DFT results

La2Pd9Al8 in R-3m was studied in DFT-PBE, where its mean atomic volume equals 17 A^3/atom.